First-principles data

At the r2SCAN+U level, FeNi<sub>13</sub>O<sub>14</sub> (C2/m, #12) shows an energy of formation of -1.25 eV per atom.

As measured, Ag2SO4 (Fddd) has a formation enthalpy of -715 kJ/mol (orthorhombic, 298 K). According to r2SCAN+rVV10, thenardite-type Ag<sub>2</sub>SO<sub>4</sub> has an energy of formation of -1.01 eV per atom.

At the DFT (r2SCAN) level, Cu<sub>3</sub>Ge (I4/mmm, #139) shows an energy of formation of 0.03 eV per atom.

According to hybrid DFT (HSE06), SnCd<sub>8</sub>Si<sub>3</sub>O<sub>16</sub> (C222, #21) has a volume of 13.2 Å³ per atom.